Formula  Space group  Case  Functional  Remark  Isotropic hyperfine parameter a for ²⁷Al [MHz]  ²⁷Al dipolar hyperfine coupling b (A_∥ = a_iso + 2b) [MHz]
wurtzite AlN  P63mc  magnesium–oxygen defect pair (Mg_Al–O_N), charge +1, spin 1/2, about Cs symmetry, nucleus: Al with 4 N at 1.89 Å, 2.89 Å from the atom with the most spin  hybrid DFT (HSE06)  rough, as it's sensitive to the k-mesh; the isotropic part lacks core polarization  8.22  0.44